First-principles data

Q: What does r²SCAN give for a freestanding 0.67-nm-thick (110)-oriented thin film of Rh (rhodium) (Fm-3m, No. 225) (5 layers of atoms, upper face decorated with ordered hydrogen adatoms (9.8 nm⁻²), J ∥ [1-10], T = 300 K) (remark: not checked against measurements; magnetic here, unlike the bulk, perhaps spuriously; functionals differ widely on its moments)?
A: The ballistic conductance per unit width G/W is 12.8 G₀/nm, the ballistic electrical conductance divided by cross-section area is 1.48 ×10¹⁵ S/m², the specific ballistic conductance (G/A) divided by its bulk value is 0.638, the σ/σ_bulk (same constant τ) is 0.477, the majority-spin fraction of the ballistic conductance is 55 % and the ballistic conductance relative to the clean film along the same crystal direction is 0.955.

Q: What does HSE give for diffusion of interstitial Ca in monoclinic hafnium oxide (P21/c, No. 14) (path: the lowest for long-range travel within one plane, charge +2) (remark: a rival form or path lies close; not checked against measurements)?
A: The lowest eigenvalue of the saddle-point elastic dipole tensor relative to the orientation-averaged ground state (positive for lattice expansion) is 4.2 eV, the intermediate principal component of the activation elastic dipole, saddle point minus orientation-averaged ground state (positive if it expands the crystal) is 12.3 eV and the largest principal value of the saddle-point elastic dipole tensor relative to the orientationally averaged ground-state dipole tensor (positive for lattice expansion) is 14.5 eV.

Q: What does ωB97M-V//ωB97X-D3(BJ) give for the gas-phase abstraction Rh(EtCp)(chd) + H → Rh(cyclo[C(CHCH3)CHCHCHCH])(chd) + H2 (chd: 1,3-cyclohexadiene) (remark: this method missed its lab check on transition metals' reaction enthalpies)?
A: The enthalpy change of the reaction at 298 K is -57.4 kJ mol⁻¹, the free enthalpy of reaction ΔrG at 100 °C and 1 bar is -70.7 kJ mol⁻¹, the free enthalpy of reaction ΔrG at 200 °C and 1 bar is -74.3 kJ mol⁻¹, the free enthalpy of reaction ΔrG at 300 °C and 1 bar is -77.9 kJ mol⁻¹ and the free enthalpy of reaction ΔrG at 400 °C and 1 bar is -81.6 kJ mol⁻¹.

Task: estimate the r²SCAN+rVV10//rev-vdW-DF2 result for the reaction Ti(CH3NCH2)(N(CH3)2)2(Cp)* → Ti(N(CH3)2)2(Cp)* + CH3NCH2* on Si-terminated C54-TiSi2(111) (remark: this method puts whole depositions too far uphill).
Answer: reaction energy with each species adsorbed separately -1.07 eV